{"formula": "am-InGaZnO4", "case": "In atom (bonded to 5 O and 1 H; to 6 O without the defect; 2.06 Å from the defect) (the lower in shift of 2 such) at an O vacancy holding two H (charge 0; as two H on metals; the missing O was bonded to 3 In and 1 Ga; nearest metals Ga at 1.7 Å, In at 2.1 Å, In at 2.3 Å, In at 2.6 Å and Zn at 3.4 Å)", "xc": "r²SCAN", "remark": "not checked against measurements; a learned potential made the glass; with the core hole its sign may differ", "initial-state In 1s binding-energy shift (relative to its element's mean in the defect-free film) [eV]": 0.18, "initial-state In 1s binding-energy shift (relative to the same atom without the defect) [eV]": 0.41}